Calculated properties

Ba4IrPd in C2/c / r2SCAN+rVV10 / bulk resistivity times mean free path along the axis where the product is largest: 94.6 ×10⁻¹⁶ Ω m²
Au2NbVS4 in #187, recoil-free γ-ray resonance absorption by gold-197 / r2SCAN / Mössbauer quadrupole splitting of gold: -4.29 mm/s / gold electric field gradient (Vzz): -40.4 ×10²¹ V/m² / EFG asymmetry parameter η at the Au site: 0.01
Ba2Cu2HfSe5 in #12 / GW (G0W0@HSE06) / calculated direct gap Eg^dir: 1.36 eV / calculated Eg^SOC: 1.09 eV / calculated minimum vertical band gap in the presence of SOC: 1.33 eV
Ca3Ir2Ge2 in #57 / r2SCAN / iridium electric field gradient (Vzz): 32.7 ×10²¹ V/m² / EFG asymmetry parameter η at the Ir site: 0.92 / absolute value of the nuclear quadrupole coupling constant of iridium: 644 MHz / position of the highest-frequency peak in the iridium NQR spectrum: 365 MHz
BaAuZn2Al in #44 / r2SCAN / absolute value of the nuclear quadrupole coupling constant of gold: 194 MHz / position of the highest-frequency peak in the gold NQR spectrum: 98.7 MHz
LiH2AsO4 in #33, holes in the valence band / HSE06+SOC (remark: The holes are so heavy that they may hop rather than move in bands, which the calculation assumes) / thermoelectric power at 900 K and a carrier density of 1e+18 cm⁻³: 889 μV/K / thermoelectric power at 900 K and a carrier density of 1e+19 cm⁻³: 690 μV/K / thermoelectric power at 900 K and a carrier density of 1e+20 cm⁻³: 492 μV/K / thermoelectric power at 900 K and a carrier density of 1e+21 cm⁻³: 293 μV/K
V2Ru3Ir in #10, recoil-free γ-ray resonance absorption by iridium-193 / r2SCAN / Mössbauer quadrupole splitting of iridium: -1.74 mm/s / iridium electric field gradient (Vzz): -11.3 ×10²¹ V/m² / EFG asymmetry parameter η at the Ir site: 0.12
Cu6GaSi in P-6m2 / r2SCAN / spectral extent of optical hyperbolicity: 0.00 eV